First-principles data

compound, space group, system, method, result
rhombohedral CsErS2, #166, -, HSEsol, volume 27.5 Å³ per atom
orthorhombic In3Sc7, #71, "wavelength: 633, thickness: 10", PBEsol, least plasma energy over polarisations 1.80 eV; ratio of the second-greatest to the greatest of the three principal plasma energies 0.77; reflectance at 633 nm 50 %; plasmonic quality −ε1/ε2 at 633 nm 0.18; lightness L* 73; redness a* 3
Ca2Ni2Cu, Cmce, -, r²SCAN+rVV10, magnetic moment 0.00 μB per atom
Nd2Co2SiC, Immm, -, r2SCAN, shear modulus 40 GPa; Young's modulus 106 GPa
KCu4As2, R-3m, -, "Meep, on r²SCAN+rVV10", wire-grid extinction ratio at 248 nm 27.2 dB; wire-grid transmittance at 248 nm 44 %
hexagonal Cu17Sc2, #194, -, r2SCAN, density 7.95 g/cm³; energy above competing phases 37 meV/atom; cohesive energy 3.98 eV/atom; states at Fermi level 0.45 per eV per atom
orthorhombic Al9Na2Pt3, #63, -, "phonons alone in r²SCAN, at 300 K", mean free path of electrons at 300 K in r2SCAN 9.3 nm
orthorhombic As4Ca3Ni4, #71, -, r2SCAN, formation energy -0.77 eV per atom